- GaAu7Ag4 in P-1, triclinic: r²SCAN density of states at the Fermi level with spin-orbit coupling 0.25 per eV per atom
- Mg2ScO6P in C2/c, monoclinic: r²SCAN E_form -3.04 eV/atom
- Li4Mn3VP4O16 in Pm, monoclinic: HSE06 computed energy gap 3.67 eV
- Al2Ba5As6 in Pbam, orthorhombic: r²SCAN+rVV10 dNN(Al–As) 2.49 angstrom, closest As–As contact distance 2.52 angstrom, dNN(Ba–As) 3.24 angstrom
- Ba3AsN in P63/mmc: HSE06 computed direct band gap 1.46 eV, computed fundamental gap including spin–orbit effects 1.42 eV
- B2 ZnMn: r²SCAN number of 3d electrons per manganese atom in filled states 5.7, band center ε_3d − EF of occupied Mn states -3.43 eV, number of 3d electrons per zinc atom in filled states 9.9, band center ε_3d − EF of occupied Zn states -7.77 eV
- Pd6HfGe in Cmmm, orthorhombic: r²SCAN reflectance dip wavelength 550 nm, dip reflectance 56 %
- IrAuS2 in R-3m, rhombohedral: r²SCAN EFG tensor eigenvalue Vzz for S 2.12 ×10²¹ V/m², asymmetry parameter η of the S EFG tensor 0.00, absolute value of eQV_zz/h at the sulfur nucleus 3.56 MHz, S NQR frequency ν_NQR (highest line) 1.78 MHz
- Ru5WTi4 in P4/mmm, tetragonal: r²SCAN E_form -0.61 eV/atom
- Ca2FeTeO6 in P-1: r²SCAN+U dNN(Te–O) 1.92 angstrom, dNN(Fe–O) 2.02 angstrom, dNN(Ca–O) 2.30 angstrom
- CrMnF4 in P2_1/c, monoclinic: HSE06 computed direct band gap 3.66 eV
- RhLi2Ge2 in R-3m, rhombohedral: r²SCAN imaginary dielectric function ε2 (interband only) at 3 eV 10, imaginary dielectric function ε2 (interband only) at 5 eV 10